At the ωB97M-V//ωB97X-D3(BJ) level, the gas-phase ligand exchange MoI4 + BCl3 → MoClI3 + BCl2I (remark: not checked against measurements) shows an enthalpy of reaction at 298 K of 33.8 kJ mol⁻¹, a Gibbs free energy change for the reaction at 100 °C and 1 bar of 23.3 kJ mol⁻¹, a Gibbs free energy change for the reaction at 200 °C and 1 bar of 20.2 kJ mol⁻¹, a Gibbs free energy change for the reaction at 300 °C and 1 bar of 17.1 kJ mol⁻¹ and a Gibbs free energy change for the reaction at 400 °C and 1 bar of 13.9 kJ mol⁻¹.